| compound | space group | theory | smallest silver–silver separation d_min [Å] | closest Pt–Ag contact distance [Å] | closest La–Pt contact distance [Å] |
|---|---|---|---|---|---|
| LaPtAg | Pmma | r²SCAN | 2.67 | 2.71 | 3.07 |